1. TiFeCo$_{2}$Al$_{2}$ in P$\bar{3}$m1: PBE calculated density 6.33 g cm⁻³, formation energy ΔE$_{cp}$ relative to the most competing phases 27 meV atom⁻¹, cohesive energy of the solid 5.07 eV atom⁻¹, total density of states (TDOS) at E$_{F}$ 0.17 per eV per atom
2. Pd$_{3}$O$_{4}$ in Pm$\bar{3}$n: r2SCAN calculated density 7.39 g cm⁻³, formation energy ΔE$_{cp}$ relative to the most competing phases 87 meV atom⁻¹, cohesive energy of the solid 3.83 eV atom⁻¹, total density of states (TDOS) at E$_{F}$ 0.83 per eV per atom
3. Mn$_{2}$SnO$_{4}$ in Cmmm: r2SCAN+U calculated density 5.40 g cm⁻³, formation energy ΔE$_{cp}$ relative to the most competing phases 88 meV atom⁻¹
4. GaBS$_{3}$ in Cc: r2SCAN calculated density 3.33 g cm⁻³, cohesive energy of the solid 4.15 eV atom⁻¹
5. Ca2FeMoO6 in P21/c, No. 14: r2SCAN+U calculated density 4.73 g cm⁻³, formation energy ΔE$_{cp}$ relative to the most competing phases 4 meV atom⁻¹
6. Mg$_{2}$Hf$_{5}$S$_{8}$ in P2/m: r2SCAN calculated density 7.27 g cm⁻³, cohesive energy of the solid 5.55 eV atom⁻¹, total density of states (TDOS) at E$_{F}$ 0.216 per eV per atom
7. LaH(CN$_{2}$) in P2$_{1}$/m: r2SCAN+rVV10 calculated density 4.62 g cm⁻³, formation energy ΔE$_{cp}$ relative to the most competing phases -16 meV atom⁻¹, cohesive energy of the solid 5.69 eV atom⁻¹
8. Tl7Cu2F11 in Amm2: r2SCAN calculated density 7.83 g cm⁻³, cohesive energy of the solid 3.46 eV atom⁻¹
9. Rb$_{2}$PdC$_{2}$ in P$\bar{3}$m1: r2SCAN calculated density 3.78 g cm⁻³, formation energy ΔE$_{cp}$ relative to the most competing phases -14 meV atom⁻¹, cohesive energy of the solid 4.21 eV atom⁻¹
10. SrCaFe$_{2}$O$_{6}$ in R32: r2SCAN+U calculated density 5.02 g cm⁻³, formation energy ΔE$_{cp}$ relative to the most competing phases 17 meV atom⁻¹, total density of states (TDOS) at E$_{F}$ 0.12 per eV per atom
11. CsCrCl3 in Pm-3m: PBE calculated density 3.69 g cm⁻³, formation energy ΔE$_{cp}$ relative to the most competing phases 82 meV atom⁻¹, cohesive energy of the solid 3.26 eV atom⁻¹, total density of states (TDOS) at E$_{F}$ 0.19 per eV per atom
12. Lu$_{4}$Ag$_{4}$O$_{9}$ in Pm: r2SCAN calculated density 8.47 g cm⁻³, formation energy ΔE$_{cp}$ relative to the most competing phases 53 meV atom⁻¹, cohesive energy of the solid 5.48 eV atom⁻¹
13. RbPaSe$_{3}$ in R$\bar{3}$m: PBEsol calculated density 5.36 g cm⁻³
14. CsPtTl in Pnma: PBE calculated density 9.44 g cm⁻³, formation energy ΔE$_{cp}$ relative to the most competing phases 15 meV atom⁻¹, cohesive energy of the solid 2.83 eV atom⁻¹, total density of states (TDOS) at E$_{F}$ 0.27 per eV per atom
15. MnGeO$_{4}$ in I4$_{1}$md: r2SCAN+U calculated density 5.70 g cm⁻³
16. Sr$_{4}$Fe$_{2}$O$_{7}$ in C2/m: r2SCAN calculated density 5.16 g cm⁻³, formation energy ΔE$_{cp}$ relative to the most competing phases 26 meV atom⁻¹, cohesive energy of the solid 5.36 eV atom⁻¹